{"formula": "Al5As2Sb3", "sg": "Cm", "case": "neutral Al vacancy (site 2 of 5), 70-atom cell, from the pure elements", "xc": "r2SCAN meta-GGA", "formation energy [eV]": 3.88}
{"formula": "Li3TiCo8Si4", "sg": "Pm-3m", "xc": "r2SCAN meta-GGA", "remark": "doubtful", "density of electronic states g(E) within roughly 0.4 eV on either side of the Fermi level [states/eV per atom]": 0.289}
{"formula": "YRh2Sn", "sg": "P63/mmc", "case": "neutral tin vacancy, 32-atom host supercell", "xc": "HISS", "density of electronic states g(E) within roughly 0.4 eV on either side of the Fermi level [states/eV per atom]": 0.459}
{"formula": "Pb3SSe2", "sg": "P21/m", "case": "(010) facet, 8.5-Å-thick slab", "xc": "TASK", "calculated min. direct gap [eV]": 2.250}
{"formula": "lithium monophosphide (LiP)", "sg": "P21/c", "case": "tin at the phosphorus position (4-fold site), 1 of 32 replaced", "xc": "SevenNet-l3i5 (machine-learned potential)", "substitutional energy [eV]": 0.98}
{"formula": "ScNiGa2", "sg": "Cmcm", "case": "(010) facet, 14.2-Å-thick slab", "xc": "r2SCAN meta-GGA", "surface energy [J m⁻²]": 1.47}
{"formula": "BaRh2Sb", "sg": "R-3m", "case": "(11-20) facet, 6.7-Å-thick slab", "xc": "v2-sregTM", "workfunction [eV]": 3.49}
{"formula": "Ag2HgSnS3Te", "sg": "Cm", "case": "neutral tin vacancy, 32-atom host supercell", "xc": "HSE06 hybrid DFT", "mean outward relaxation of the nearest neighbours around the defect [angstrom]": -0.726, "largest displacement magnitude among host-lattice atoms [angstrom]": 2.535}